Calculated properties

Within r²SCAN+rVV10, a t-Hf0.5Zr0.5O2 (001) slab in vacuum (P42/nmc, 6 cation layers) (indexing cell: 3.6 × 3.6 × 5.2 Å, cation order: alternating Hf/Zr planes, H2O coverage: 1 per 26 Å² cell on each face) (remark: not checked against measurements; the film left that phase as it relaxed, and what it became depends on the search; sensitive to the arrangement of H) is found to have an effective coordination number in cation layer 1 (counted from the face with the higher vacuum level) of 6.1, an effective coordination number in cation layer 2 (counted from the face with the higher vacuum level) of 6.6, an effective coordination number in cation layer 3 (counted from the face with the higher vacuum level) of 6.7, an effective coordination number in cation layer 4 (counted from the face with the higher vacuum level) of 6.7, an effective coordination number in cation layer 5 (counted from the face with the higher vacuum level) of 6.6 and an effective coordination number in cation layer 6 (counted from the face with the higher vacuum level) of 6.2.

polar o-ZrO2 with 6.25% of the cations replaced by Ga and 1.56% of the O sites left vacant as compensation ((001) epitaxial film, +3% biaxial strain, alloy modeled by one Zr30Ga2O63 SQS) was studied in r²SCAN+rVV10 (remark: not checked against measurements; the polar phase is strongly distorted), where its mean static permittivity (at fixed strain) equals 31.2, its static permittivity normal to the film (at fixed strain) equals 35.8, its mean optical permittivity equals 4.95, its static permittivity along the long axis a (at fixed strain) equals 21.7, its static permittivity along b (at fixed strain) equals 36.2 and its static permittivity along the polar axis c (at fixed strain) equals 35.8.

A Cl atom (bonded to Ta, and to Ru of the surface; one of 2 alike) of intact adsorbed TaCl5 on Ru(0001)-p(2×2)-O (θ = 1/4, hcp sites) (surface coverage 0.99 nm⁻²) was studied in r²SCAN on r²SCAN+rVV10 geometries, where its Bader charge of Cl (ground state) equals -0.54 e, its Bader charge of Cl (with the core hole, counting its charge) equals 0.00 e and its adsorbate's gain of Bader electrons with the core hole (which overstates the charge transfer) equals 0.64.

An O atom (bonded to 3 In; 3.47 Å from the defect) at interstitial H (charge +1; as a hydroxyl; nearest metals In at 2.6 Å, In at 2.7 Å, In at 2.8 Å, Ga at 2.9 Å and In at 3.5 Å) in a-In-Ga-O (cation ratio In:Ga = 3:1) was studied in LAK on r²SCAN geometries (remark: such values missed their lab check; a learned potential made the glass), where its quadrupole coupling C_Q of ¹⁷O equals 5.07 MHz.

Within PBEsol on rescaled r²SCAN geometries, an unsupported 3-nm-thick nanosheet with (110) faces, made of iridium (Ir) (#225) (thickness 22 ML, temperature 300 K, current direction [001]) (remark: not checked against measurements) is found to have a ballistic conductance per width of 50.3 G₀/nm, a ballistic conductance per cross-sectional area of 1.31 ×10¹⁵ S/m², a ratio to the bulk's ballistic conductance per area of 0.635 and a ratio to the bulk's conductivity (at the same constant relaxation time) of 0.399.

Within binary-encounter-Bethe (BEB) theory on Hartree-Fock orbitals with an ωB97M-V threshold, gaseous MoCp2Me (name: bis(cyclopentadienyl)(methyl)molybdenum) (remark: not checked against measurements; Hartree-Fock's electronic state may differ from DFT's) is found to have a total electron-impact ionization cross section at 50 eV of 29.1 Å², a total electron-impact ionization cross section at 70 eV of 30.5 Å², a total electron-impact ionization cross section at 100 eV of 29.5 Å², a total electron-impact ionization cross section at 200 eV of 23.3 Å², a total electron-impact ionization cross section at 500 eV of 13.6 Å² and a total electron-impact ionization cross section at 1000 eV of 8.24 Å².

Within PBEsol, a single Ru adatom on Co(1 ML, pseudomorphic)/Rh(111) (remark: it's partly embedded in the top layer; functionals disagree on its spin; the added element's arrangement is assumed) is found to have an energy change on exchange with a surface atom of -0.248 eV.

Within r²SCAN ΔSCF on r²SCAN+rVV10 geometries, a surface O atom (bonded to H and Al, and to W of the adsorbate; level with the adsorbate-free surface's top heavy atom) beside intact adsorbed WOCl4 on amorphous Al2O3 with 7.2 OH per nm² (coverage 0.90 per nm²) (remark: its lab check passed, but had no case like this; one small patch, and a learned potential made the glass; the surface is metastable, as it has a lower form; a bond of the surface opens) is found to have a core-level O 1s binding energy (from the vacuum level of the adsorbate-free surface, calibrated to one measured line) of 537.22 eV, a core-level O 1s binding-energy shift (relative to the substrate's own line) of 1.19 eV, an initial-state part of the O 1s shift (relative to the substrate's own line) of 0.75 eV and a final-state (screening) part of the O 1s shift (relative to the substrate's own line) of 0.44 eV.

The reaction Ru(tmm)(CO)3 → Ru(tmm)(CO)2* + CO (Ru(tmm)(CO)3 = tricarbonyl(trimethylenemethane)ruthenium) at a full inhibitor layer of trimethoxy(propyl)silane (bound by Si(nPr)(OMe)3 + H* → SiC5H13O2* + CH4O; 2.8 per nm²) on amorphous SiO2 surface bearing 4.1 OH groups per nm² (supercell area of 1.45 nm²) was studied in optB88-vdW//r²SCAN+rVV10 (remark: not checked against measurements; a structure isn't fully relaxed; from a constrained structure, not a true saddle; one patch of a glass that a learned potential made; the slab has a lower form), where its transition-state energy (relative to the separated reactants) equals 5.88 eV, its activation barrier (from the adsorbed state) equals 6.49 eV and its shift of the transition-state energy by the inhibitor (inhibited less uninhibited surface, each at its best site) equals 5.17 eV.

the aqueous cleavage of the Sn-O bond of Sn(OH)3-OSn(OH)3 (a cluster model of SnO2) by HO2⁻ (keeping its O-O bond) (3 further explicit waters, etchant at 1 mol/L, a path on which the metal first binds the new group) was studied in ωB97M-V/C-PCM//B3LYP-D4 (remark: this method missed its lab check; includes the metal's uptake of water; the metal may hold too few waters; forms with a further bridge, which can be much lower, were left out), where its Gibbs energy of the product complex relative to the separated reactants (25 °C) equals -113.1 kJ/mol.

La/Ce co-doped ZrO2 (6.25/3.12 cat.%, antipolar o-phase, Pbca) with 1.56% of its O sites vacant for charge balance (fully relaxed Zr29La2CeO63 supercell, one special quasi-random structure) was studied in r²SCAN+rVV10, where its volume per cation site equals 34.59 Å³.

The reaction [C2H5O]* + HfCp2Me2 → Me* + [C2H5O]Hf(C5H5)2Me (HfCp2Me2 = bis(cyclopentadienyl)dimethylhafnium) at a full inhibitor layer of ethanol (bound by EtOH → C2H5O* + ½ H2; 6.7 per nm²) on clean W(110) surface (supercell area 1.48 nm², p_gas = 10 Pa) was studied in transition-state theory on optB88-vdW//r²SCAN+rVV10 (remark: not checked against measurements; a higher saddle may lie on the way; an inhibitor lifts off the surface, over an unknown barrier; from a constrained structure, not a true saddle; includes a rearrangement of the surface; the separated products may be too high; the top may be a constrained point on the way into the layer; with estimated vibrations), where its log10 of the net rate per site in s⁻¹, ignoring competing reactions (150 °C) equals -22.2, its log10 of the net rate per site in s⁻¹, ignoring competing reactions (250 °C) equals -18.7 and its log10 of the net rate per site in s⁻¹, ignoring competing reactions (350 °C) equals -16.3.

Within HSE06 on r²SCAN geometries, an O atom (bonded to 1 In, 1 Ga and 1 Zn; 3.39 Å from the defect) at interstitial H (charge +1; as a hydroxyl; nearest metals Zn at 2.3 Å, In at 2.7 Å, In at 2.7 Å, In at 2.8 Å and Zn at 3.0 Å) in a-InGaZnO4 (cooling rate 3 K/ps) (remark: such values missed their lab check; a learned potential made the glass; the sign means little, as η is near 1) is found to have a quadrupole coupling C_Q of ¹⁷O of 2.80 MHz.

Within ωB97M-V/SMD//B3LYP-D4, the first transition state for cleavage of the Si–O bond in the SiO2 cluster model Si(OH)3-OSiH3 by H2PO4⁻ in aqueous solution (3 further explicit waters, etchant at 1 mol/L, associative path; at this point: Si-O forms) is found to have a Si-O Wiberg bond order (bond to the leaving group) of 0.62, an intrinsic atomic orbital charge on the central Si of 1.88 e, an intrinsic atomic orbital charge on the leaving O of -1.04 e and a Si-O Wiberg bond order (forming bond) of 0.26.

a vacancy of S in free-standing monolayer 2H-WS2 was studied in r²SCAN+rVV10+SOC (remark: such values missed their lab check), where its transition level above valence band (0/-1) equals 1.58 eV, its transition level below conduction band (0/-1) equals 0.13 eV and its transition level relative to the vacuum level (0/-1) equals -4.14 eV.

Bismuth on the phosphorus site in zinc-blende indium(III) phosphide (#216) (neutral charge state, defect density 1×10²⁰ cm⁻³) was studied in r²SCAN + T-matrix and Boltzmann transport (remark: this method missed its lab check), where its lattice thermal conductivity at 300 K (with only the defect's mass change) equals 23.3 W/(m K) and its lattice thermal conductivity at 300 K (with only the defect's force-constant change) equals 35.7 W/(m K).

Within r²SCAN-D4//ωB97X-D3(BJ), gaseous GaCl(OEt) (name: chloro(ethoxo)gallium) (remark: not checked against measurements) is found to have a vertical ionization energy of 8.63 eV, an adiabatic ionization energy of 7.63 eV, a vertical electron affinity of 1.84 eV, an adiabatic electron affinity of 2.56 eV and an anion vertical detachment energy of 3.14 eV.

Within r²SCAN+rVV10, the reaction Si-O + HF → Si-F + H-O of one molecule with one Si-O bond in organosilicate glass (SiCOH) with one methyl group to three Si (modelled as Si30C10O55H30) (at one 1.63 Å bond picked for a low product, with the attacked Si bonded to 3 O and 1 C, and the leaving O to 2 Si at an angle of 151° to the bond) (remark: barely checked against measurements; the glass is a bond-switching model; probably about 0.2 eV too low, to judge by coupled cluster on molecules) is found to have a transition-state energy (relative to the free gas and the empty glass) of 0.68 eV and an activation barrier (from the molecule's lowest state beside the bond) of 0.82 eV.

Within r²SCAN+rVV10, SiH4/m-ZrO2(-111), hydroxylated (terminal OH: 2.3 nm⁻², bridging OH: 2.3 nm⁻², H2O: 2.3 nm⁻²) (molecular adsorption, coverage 0.75 nm⁻²) is found to have a shortest bond from adsorbate H to surface Zr of 2.46 Å and a largest change in Si-H bond length on adsorption of 0.016 Å.

The band of the antisymmetric deformation of CH3 bonded to C (mixed with the antisymmetric deformation of CH3 bonded to N; scissor of CH2 bonded to C and N; 5 modes per cell) at the reacting site after the step N-H* + Hf(NEtMe)4 → N-Hf(NEtMe)3* + HNEtMe on AlN(10-10), with one NH2 on each top Al and one H on each top N (0.9 nm² cell) was studied in PBEsol (remark: not checked against measurements; the product may have lower forms; rough, from few k-points), where its infrared intensity (per cell, summed over both in-plane directions) equals 29 km/mol.

A Ga atom (bonded to 4 O and 1 H; to 5 O without the defect; 1.89 Å from the defect) at an O vacancy holding one H (charge -1; as H on metal; the missing O was bonded to 1 In and 2 Ga; nearest metals Ga at 1.9 Å, Ga at 2.0 Å, In at 2.2 Å, In at 3.1 Å and Ga at 3.2 Å) in a-In-Ga-O (cation ratio In:Ga = 1:1) was studied in HSE06 on r²SCAN geometries (remark: such values missed their lab check; a learned potential made the glass; it may ionize in a larger cell; metals trap two of the electrons, and in HSE06 such forms are almost never as stable as charge +1), where its quadrupole coupling C_Q of ⁷¹Ga equals -20.1 MHz.

Within HSE06, ZrPdGe (Pnma) (r2SCAN structure, axes b < a < c) (remark: its Fermi surface is small, so slight doping could change this greatly) is found to have a ballistic conductance per area (across the (111) plane) of 0.0427 ×10¹⁵ S/m².

Within r²SCAN+rVV10, the reaction BH* → B* + H* (decomposition of an adsorbed fragment; the group's H moves to a surface Si atom that is bonded to its site) bridging neighbouring atoms of two dimers in one row (Si and Si) on otherwise uncovered silicon (001) surface with 2×1 periodicity (surface supercell of 2.36 nm²) (remark: its electronic state is in doubt; the surface rearranged as it relaxed) is found to have a zero-point correction to the activation barrier of -0.12 eV.

CH3CHCH(ads) → CH3CCH(ads) + H(ads) on Si-terminated Mo3Si(110) was studied in r²SCAN+rVV10//rev-vdW-DF2 (remark: not checked against measurements), where its reaction energy (each species adsorbed separately) equals 0.30 eV.

Within r²SCAN+rVV10, BuSH adsorbed on hydroxylated monoclinic HfO2(-111), with 2.3 terminal OH and 2.3 bridging OH per nm² (molecular adsorption, coverage 0.76 nm⁻²) (remark: not checked against measurements) is found to have an adsorption energy (negative if bound) of -1.26 eV.

Diffusion of interstitial boron in titanium monoaluminide (TiAl) (#123) (along [001], the fastest diffusion direction, p(B2H6) = p(H2) = 1 bar, assuming a dilute solution and no compound formation) was studied in r²SCAN + harmonic transition-state theory (remark: not checked against measurements; run without spin, though r2SCAN would give the crystal moments; beyond the dilute limit, so only a formal value), where its log10 of the permeability in atoms/(m s) (100 °C) equals -2.0, its log10 of the permeability in atoms/(m s) (400 °C) equals 11.5 and its log10 of the permeability in atoms/(m s) (800 °C) equals 17.9.

Within PBE0-D3(BJ), the gas-phase reaction HfCl3(NHEt) → HfHCl3 + HN=CHMe (remark: not checked against measurements) is found to have a reaction enthalpy at 298 K of 228.8 kJ/mol and a reaction entropy at 298 K and 1 bar of 157 J/(mol K).

the reaction N2H4* → NH2NH* + H* on Mo(110) precovered with 1.1 PhEt per nm² (1.75 nm² cell, PhEt: ethylbenzene) was studied in rev-vdW-DF2 (remark: not checked against measurements), where its reaction energy (each species adsorbed separately) equals -1.29 eV.

gaseous GaH3(thf) (name: trihydrido(tetrahydrofuran)gallium) was studied in ωB97X-D3(BJ), where its Hirshfeld charge on the Ga atom equals 0.22 e, its Hirshfeld charge on each lone H on the central Ga equals -0.16 e and its Hirshfeld charge on the tetrahydrofuran ligand equals 0.25 e.

A Ga atom (neighbours O at 1.81, 1.85 and 1.85 Å; H at 1.64 Å; nearest metal Ga at 3.06 Å; 1.64 Å from the defect) at an O vacancy holding two H (charge 0; as two H on metals; the missing O was bonded to 2 Ga and 1 Zn; nearest metals Ga at 1.7 Å, Zn at 2.0 Å, Ga at 2.0 Å, Ga at 3.1 Å and In at 3.4 Å) in non-crystalline In–Ga–Zn oxide with [In]:[Ga]:[Zn] = 1:3:2 was studied in LAK on r²SCAN geometries (remark: such values missed their lab check; a learned potential made the glass), where its quadrupole coupling C_Q of ⁷¹Ga equals 8.7 MHz and its field-gradient asymmetry η equals 0.24.

the aqueous equilibrium [In(SO4)(H2O)5]⁺ ⇌ [In(SO4)(OH)(H2O)4] + H⁺ (ligand, in any protonation state: sulfate) was studied in LC-ωPBE-D3(BJ)/SMD//B3LYP-D4 with no outer waters and a literature proton hydration energy (remark: the same calculation in ωB97M-V/SMD missed its lab check; the method's mean absolute error on like measurements is 4.1 log units), where its pKa at 25 °C equals 3.1.

Within PBE0-D3(BJ), the gas-phase reaction AlH2(vinyl) → AlH2 + vinyl (remark: not checked against measurements) is found to have a bond dissociation enthalpy at 298 K of 365.3 kJ/mol and a reaction entropy at 298 K and 1 bar of 159 J/(mol K).